DFT results

According to r²SCAN, VAu2Zn (P4/mmm, tetragonal) has a nearest-neighbour Au–Zn distance of 2.73 Å and a nearest-neighbour V–Au distance of 2.81 Å.

At the r2SCAN+rVV10 level, Cs2RaI4 (C2/m, monoclinic) shows a nearest-neighbour Ra–I distance of 3.49 Å and a nearest-neighbour Cs–I distance of 3.87 Å.

According to r²SCAN, NaAuO (I4/mmm, tetragonal) has a nearest-neighbour Au–O distance of 2.04 Å and a nearest-neighbour Na–O distance of 2.35 Å.

According to r²SCAN, SrCa2HgF8 (Pmmm, orthorhombic) has a nearest-neighbour Ca–F distance of 2.36 Å, a nearest-neighbour Hg–F distance of 2.40 Å and a nearest-neighbour Sr–F distance of 2.46 Å.

At the r²SCAN level, Nb2Pd9Cu (P4/mmm, tetragonal) shows a nearest-neighbour Nb–Pd distance of 2.66 Å, a Pd–Pd nearest-neighbor distance of 2.75 Å and a nearest-neighbour Pd–Cu distance of 2.77 Å.

According to r²SCAN, Y7Pd2Pt2 (Imm2, orthorhombic) has a nearest-neighbour Y–Pd distance of 2.85 Å and a nearest-neighbour Y–Pt distance of 2.85 Å.

At the r²SCAN level, BaCaAuZn (Amm2, orthorhombic) shows a nearest-neighbour Au–Zn distance of 2.65 Å, a nearest-neighbour Ca–Zn distance of 3.12 Å and a nearest-neighbour Ba–Au distance of 3.40 Å.

At the r²SCAN level, CaB3O4(OH)3 (P2_1/c, monoclinic) shows a nearest-neighbour H–O distance of 0.97 Å, a nearest-neighbour B–O distance of 1.36 Å and a nearest-neighbour Ca–O distance of 2.37 Å.